CdHgZn2Se4 in Pmm2, neutral Zn vacancy, 32-atom cell, from the pure elements by TM (remark: doubtful: it includes the strain energy of another functional's geometry) → E_f 2.87 eV
tetragonal La2FeAlO6 in I4/m, neutral missing Fe atom, 40-atom cell, from the pure elements by OFR2 (remark: not the ground state; doubtful: it includes the strain energy of another functional's geometry) → E_f 3.21 eV
orthorhombic CsCuZrSe3 in Cmcm, neutral Cu-on-Se antisite defect (4-fold site), 36-atom cell, from the pure elements by SevenNet-l3i5+D3(BJ) (machine-learned potential) → E_f 3.12 eV
Hf6Al2N in Fm-3m, neutral N vacancy, 36-atom cell, from the pure elements by DFT-PBEsol → E_f 3.35 eV
cubic Mg3Gd in Fm-3m, neutral missing Mg atom (next to 4 Gd and 4 Mg), 32-atom cell, Mg-rich by MS0 (remark: not the ground state; doubtful: it includes the strain energy of another functional's geometry) → E_f 0.90 eV
trigonal Hf5NbAl2C4 in P3m1, neutral missing Al atom (next to 6 Al, 3 Hf and 3 Nb), 36-atom cell, from the pure elements by PET-OMat-S (machine-learned potential) → E_f 2.61 eV
monoclinic Sc4BiAs2 in P21/m, neutral missing Bi atom, 28-atom cell, from the pure elements by r2SCAN+D3(BJ) → E_f 3.55 eV
monoclinic Na2BiSbTe4 in P2/m, neutral Sb-on-Bi antisite defect, 32-atom cell, from the pure elements by PET-OMat-S (machine-learned potential) → E_f 0.32 eV